Simulation summary

PBEsol ΔSCF on r²SCAN+rVV10 geometries predicts that a surface Ru atom (bonded to 6 Al and 4 Ru, and to Ta and Cl of the adsorbate; 0.1 Å above the adsorbate-free surface's top heavy atom; one of 2 alike) beside reacted TaCl5 (split into Cl4Ta (on Al and Ru) and Cl (on Al and Ru)) on bare RuAl(110) (coverage 1.00 per nm²) (remark: its lab check passed, but had no case like this; other products may be lower) has a Ru 3d5/2 binding energy shift relative to the substrate peak of 0.50 eV.